Simulation summary

r²SCAN predicts that spinel CdV2O4 (remark: not the ground state; doubtful: the run may have ended in a false, metastable or unconverged electronic or spin state) has a minimum optical phonon frequency ω_min at the Γ point (imaginary modes negative) of -1293 cm⁻¹.

PET-OMat-S (machine-learned potential) gives tetragonal Sc3RhZn2 (P4/mmm, #123) a minimum optical phonon frequency ω_min at the Γ point (imaginary modes negative) of 97.41 cm⁻¹.

r²SCAN gives Na3Ag3Sb2 (R-3m) (-1% uniaxial strain along [0001]) a minimum optical phonon frequency ω_min at the Γ point (imaginary modes negative) of 43.18 cm⁻¹.

PBEsol+D3(BJ) gives SrAl2S4 (I422) (+0.8% biaxial strain in the (110) plane) a minimum optical phonon frequency ω_min at the Γ point (imaginary modes negative) of 55.02 cm⁻¹.

HSE06 predicts that CrB-type vanadium monoboride (-2.4% strain applied along the [010] axis) has a minimum optical phonon frequency ω_min at the Γ point (imaginary modes negative) of 256.5 cm⁻¹.

HSE06 gives hexagonal La2PtPdP2 (P-6m2, #187) ((0001) plane strained biaxially by -1%) a minimum optical phonon frequency ω_min at the Γ point (imaginary modes negative) of 64.63 cm⁻¹.

PET-OMat-S (machine-learned potential) gives Ti3Co2Ag3 (P-62m) a minimum optical phonon frequency ω_min at the Γ point (imaginary modes negative) of 47.41 cm⁻¹.

PET-MAD-S 1.6+D3(BJ) (machine-learned potential) predicts that hexagonal NaCaP (P-62m, #189) has a minimum optical phonon frequency ω_min at the Γ point (imaginary modes negative) of 139.6 cm⁻¹.

PET-MAD-S 1.6 (machine-learned potential) predicts that cubic TaNi5 (F-43m, #216) (+2.4% strain applied along the [111] axis) has a minimum optical phonon frequency ω_min at the Γ point (imaginary modes negative) of 95.08 cm⁻¹.

HSE06 predicts that tetragonal Ti2VPt (P4/mmm, #123) has a minimum optical phonon frequency ω_min at the Γ point (imaginary modes negative) of 144.2 cm⁻¹.

PET-OMat-S (machine-learned potential) gives MoNi4 (I4/m) a minimum optical phonon frequency ω_min at the Γ point (imaginary modes negative) of 194.5 cm⁻¹.

r²SCAN predicts that tetragonal Co2ZrGe2 (I4/mmm, #139) has a minimum optical phonon frequency ω_min at the Γ point (imaginary modes negative) of 139.4 cm⁻¹.

r²SCAN predicts that cubic La6Al2O (Fm-3m, #225) (+0.75% strain applied along the [110] axis) has a minimum optical phonon frequency ω_min at the Γ point (imaginary modes negative) of 15.70 cm⁻¹.

PBEsol predicts that FeB-type manganese monoboride (Pnma, #62) ((100) plane strained biaxially by +2%, remaining dimensions unchanged) has a minimum optical phonon frequency ω_min at the Γ point (imaginary modes negative) of 229.6 cm⁻¹.

PBEsol gives Cu2CdGeSeSTe2 (Cm) a minimum optical phonon frequency ω_min at the Γ point (imaginary modes negative) of 42.02 cm⁻¹.

PET-OMAD-S+D3(BJ) (machine-learned potential) predicts that BiSbS3 (Pmn21) has a minimum optical phonon frequency ω_min at the Γ point (imaginary modes negative) of 32.41 cm⁻¹.